## Ca-Pb compound Ca₅Pb₃ (P6₃/mcm)
DFT (r2SCAN) results
lead electric field gradient (Vzz): 44.8 ×10²¹ V/m²
EFG asymmetry parameter η at the Pb site: 0.64

## BiP₅ (bismuth phosphide) (P2₁/m)
DFT (r2SCAN) results
per-atom electron population of the occupied Bi(6s) states: 1.9
band center ε_6s − EF of occupied Bi states: -11.22 eV
per-atom electron population of the occupied Bi(6p) states: 2.5
band center ε_6p − EF of occupied Bi states: -4.20 eV
per-atom electron population of the occupied P(3p) states: 3.4
band center ε_3p − EF of occupied P states: -4.58 eV